First-principles data

N_O defect near the interface between amorphous HfO2 and the amorphous InGa3Zn2O8 beneath it, 1.9 Å deep in the a-HfO2 layer measured from interface 1, bonded to 3 Hf and 1 Zn by r2SCAN (remark: one site in one model; shallow levels aren't counted; includes a wider rearrangement of the stack; a more oxidized form may be more stable) -> equilibrium trap charge state with EF at Ev of a-InGa3Zn2O8 5 e, stable defect charge for the Fermi level at the bottom of the conduction band of amorphous InGa3Zn2O8 4 e
N on O's site with added H near the interface of amorphous Al2O3 on amorphous InGa3Zn2O8, 6.3 Å into the amorphous InGa3Zn2O8 from interface 1 by HISS (remark: one site in one model; shallow levels aren't counted; the passivant doesn't stay bonded at the defect; includes a wider rearrangement of the stack; a more oxidized form may be more stable) -> equilibrium trap charge state with EF at Ev of a-InGa3Zn2O8 6 e, stable defect charge for the Fermi level at the bottom of the conduction band of amorphous InGa3Zn2O8 0.00 e